Calculated properties

Ta-decorated Σ3(112)/[1$\bar{1}$0] STGB in fcc-Cu, solute coverage 1.6 atoms/nm² | RPBE (remark: the same calculation in r2SCAN missed its lab check) | segregation energy at the most stable site, relative to the most stable site in bulk Cu (negative = bound) -0.23 eV